orthorhombic magnesium sulfide (MgS) (Pmmn), neutral vacancy on the magnesium sublattice (V_Mg) (site 2 of 2), S-rich environment, 72 atoms per supercell by DFT (LDA) (remark: doubtful: it includes the strain energy of another functional's geometry) → formation energy 3.3 eV
Sc2MoAl3 (R-3m), neutral Sc-on-Al antisite, 24-atom cell, from the pure elements by PET-MAD-S 1.6 (machine-learned potential) → formation energy 1.8 eV
cubic sodium lutetium palladium oxide (NaLuPd6O8) (Pm-3), neutral vacancy on the oxygen sublattice (V_O), 32-atom simulation cell, with respect to the elemental phases by DFT (LDA) (remark: doubtful: it includes the strain energy of another functional's geometry) → formation energy 3.9 eV
orthorhombic Pd-Cu-In compound Pd5CuIn2 (Pbam), neutral vacancy on the indium sublattice (V_In), 32-atom simulation cell, with respect to the elemental phases by DFT-PBEsol → formation energy 3.4 eV